1. NiPtTe10 [C2/m], biaxial ε∥ = -2%, (001) plane: DFT-PBEsol average volume per atom 26.9 Å3/atom